Computed values

C36 MgNi2 (P63/mmc, #194)
functional: r2SCAN meta-GGA
remark: metallic, and in good metals electrons carry most of the heat
bulk over shear modulus: 2.02
longitudinal sound speed: 6.10 km/s
transverse sound speed: 3.33 km/s
mean sound speed: 3.72 km/s
Debye temperature: 473 K
minimum lattice thermal conductivity: 1.3 W/(m K)

orthorhombic strontium tin silicide Sr2SnSi (Amm2, #38)
functional: r2SCAN meta-GGA
field gradient Vzz (Sn): -18.6 ×10²¹ V/m²
field gradient's asymmetry (Sn): 0.67
field gradient Vzz (Si): -4.02 ×10²¹ V/m²
field gradient's asymmetry (Si): 0.70

orthorhombic Hf2Co2Al intermetallic (Immm, #71)
functional: r2SCAN meta-GGA
energy of formation: -0.40 eV per atom

monoclinic Ge2TeS (P21/m, #11)
functional: r2SCAN meta-GGA
bulk modulus: 22 GPa

rock-salt LaTe (Fm-3m)
functional: r²SCAN+rVV10
mean Bader charge (La): 1.49 e
mean Bader charge (Te): -1.49 e

orthorhombic LaAu5Ga3 intermetallic (Cmcm, #63)
functional: r2SCAN meta-GGA
electrons per atom (filled shells, Ga 4s): 1.4
band centre from the Fermi level (filled shells, Ga 4s): -6.74 eV
electrons per atom (filled shells, Ga 4p): 2.4
band centre from the Fermi level (filled shells, Ga 4p): -3.75 eV

rhombohedral lanthanum magnesium platinum oxide La2MgPtO6 (R-3, #148)
functional: HSE06 hybrid DFT
calculated band gap: 4.00 eV

tetragonal TiV2Al4 intermetallic (I4/mmm, #139)
functional: r2SCAN meta-GGA
permittivity at 633 nm (ε1): 1.3
permittivity at 633 nm (ε2): 20

cubic UNpNiOs intermetallic (F-43m, #216)
functional: r2SCAN meta-GGA
unscreened plasma energy of free electrons: 1.52 eV
lowest plasmon: 15.34 eV
sunlight absorbed by an opaque piece: 36 %
daylight through a 10 nm film: 9 %
mean interband ε2 from 800 to 2500 nm: 50

monoclinic niobium palladium sulfide Nb2PdS6 (C2/m, #12)
functional: r²SCAN+rVV10
elastic constant (C11): 41.8 GPa
elastic constant (C12): 14.0 GPa
elastic constant (C13): 21.2 GPa
elastic constant (C22): 180 GPa
elastic constant (C23): 29.5 GPa
elastic constant (C33): 175 GPa

tetragonal OsOCl4 (I4/m, #87)
functional: r²SCAN+rVV10
nearest neighbours (Os–O): 1.83 Å
nearest neighbours (Os–Cl): 2.29 Å

cubic perovskite rubidium magnesium trifluoride
functional: r²SCAN + spin-orbit coupling
valence split off energy: 0.032 eV
valence spin splitting: 0.00 meV
valence spin splitting coefficient α: 0.00 eV Å
conduction spin splitting: 0.00 meV
conduction spin splitting coefficient α: 0.00 eV Å